Compound & Space group & Functional & Remark & Result & expt. \\
\hline
monoclinic Y2MgCo5Ni4 & Cm & PBEsol+DMFT at 600 K with a fixed double counting, paramagnetic & - & energy gap from paramagnetic DMFT 0.0 eV; DMFT mass enhancement 1.98; γ_DMFT per f.u. 96.8 mJ/(mol K²); largest equal-time local moment along one axis in DMFT 1.57 Bohr magnetons; maximum single-axis long-lived local moment of the paramagnetic phase from DMFT 0.71 Bohr magnetons & - \\
rhombohedral LaVAl2 & R-3m & r²SCAN & - & theoretical density 4.81 g cm⁻³; ΔE vs. competing phases 77 meV/atom; E_coh 4.31 eV/atom; N(EF) 0.58 per eV per atom & - \\
LaMoO3 & Pnma & the RPA on the spins' coupling (on r2SCAN+U's orbitals) & - & RPA energy gain of ferromagnetic over antiparallel alignment -134 meV per magnetic atom; RPA cation–anion–cation exchange constant -22.4 meV & - \\
trigonal ZrMnNi2Ga2 & P-3m1 & r²SCAN & - & magnetization M 0.00 μB/atom & - \\
rhombohedral Mo5Se8 & R3m & r2SCAN+rVV10 & the magnetic order is undecided & magnetization M 0.05 μB/atom & - \\
orthorhombic Ni3CrTh8Si2O14 & Amm2 & r²SCAN & - & mean atomic volume 14.9 Å³/atom & - \\
cubic SrCa3Mg2Ir2O12 & Pn-3 & r2SCAN, by a search for non-collinear orders & - & net moment μ_net with unconstrained spin directions 0.00 μB per formula unit & - \\
triclinic Ag4RuO5 & P-1 & r²SCAN & - & mean atomic volume 13.4 Å³/atom & - \\
monoclinic Rb2CuPd2S4 & Pm & r2SCAN+rVV10 & - & computed direct gap Eg^dir 0.50 eV & - \\
cubic FePtAl2 & Fm-3m & r²SCAN & - & magnetization M 0.00 μB/atom & - \\
rhombohedral Cs2HgP & R-3m & r2SCAN+rVV10 & - & shear modulus of elasticity 8 GPa; E 20 GPa & - \\
monoclinic Sr2BiAlO5 & P21 & r²SCAN & - & magnetization M 0.00 μB/atom & - \\
Li2AgO2 & Immm & r²SCAN & - & maximum local magnetic moment 0.41 Bohr magnetons; magnetization 0.00 T; energy of the lowest non-ferromagnetic order relative to the ferromagnetic state -12 meV per magnetic atom & - \\
ScF3 & Pm-3m & r²SCAN & - & shear modulus of elasticity 44 GPa; E 115 GPa & - \\
cubic Sr2Ru3O9 & I23 & r²SCAN & - & theoretical density 5.44 g cm⁻³; ΔE vs. competing phases 10 meV/atom; E_coh 5.23 eV/atom; N(EF) 0.34 per eV per atom & - \\
monoclinic MgAlH5 & P21/c & r²SCAN & - & formation energy from the elements -0.14 eV/atom & - \\
Ti3Ir8Ga & P4/mmm & r²SCAN & - & mean atomic volume 14.3 Å³/atom & - \\
hexagonal TiNbMn3Al & P63mc & r²SCAN & - & K0 94 GPa & - \\
monoclinic Ag2ZnSnS3 & Cc & r2SCAN+rVV10 & - & mean atomic volume 21.1 Å³/atom & - \\
rhombohedral ZrNb3C4 & R-3m & PBEsol+DMFT at 600 K with a fixed double counting, paramagnetic & - & energy gap from paramagnetic DMFT 0.0 eV; DMFT mass enhancement 1.05; γ_DMFT per f.u. 6.9 mJ/(mol K²); largest equal-time local moment along one axis in DMFT 1.66 Bohr magnetons; maximum single-axis long-lived local moment of the paramagnetic phase from DMFT 0.08 Bohr magnetons & - \\
LiYMn3O8 & Cm & r2SCAN+U & - & shear modulus of elasticity 59 GPa; E 152 GPa & - \\
trigonal TeS2 & P-3m1 & r2SCAN+D4 & - & shear modulus of elasticity 20 GPa; E 48 GPa & - \\
tetragonal ZnScO & I4/mmm & r²SCAN & - & theoretical density 4.76 g cm⁻³; ΔE vs. competing phases 333 meV/atom; E_coh 4.75 eV/atom; N(EF) 0.44 per eV per atom & - \\
α-PbO2-type GeO2 & Pbcn & HSE06 & - & computed band-gap energy 4.07 eV & GeO2 (amorphous): optical gap 5.63 eV \\
orthorhombic SrNiN & Pnma & GGA-PBEsol & - & maximum local magnetic moment 0.25 Bohr magnetons; magnetization 0.00 T; abs(P(EF)) 0.00 %; energy of the lowest non-ferromagnetic order relative to the ferromagnetic state -5 meV per magnetic atom & - \\
rhombohedral Rh3F4 & R-3 & r²SCAN & - & mean atomic volume 13.8 Å³/atom & - \\
monoclinic Ag2Zn2O5 & P21/c & r²SCAN & - & mean atomic volume 12.2 Å³/atom & - \\
monoclinic CrBi3As & Cc & r2SCAN+rVV10 & - & computed band-gap energy 0.00 eV & - \\
hexagonal MnAs & - & r²SCAN & - & theoretical density 6.21 g cm⁻³; ΔE vs. competing phases -66 meV/atom; E_coh 3.50 eV/atom; N(EF) 0.40 per eV per atom & density 6.18 g/cm³ \\
cubic CsCuTe4 & P213 & r2SCAN+rVV10 & - & K0 13 GPa & - \\
monoclinic SrYAlTiO6 & P21 & HSE06 & - & computed band-gap energy 3.60 eV & - \\
rocksaline MgWN2 & - & r²SCAN & - & computed band-gap energy 1.18 eV & - \\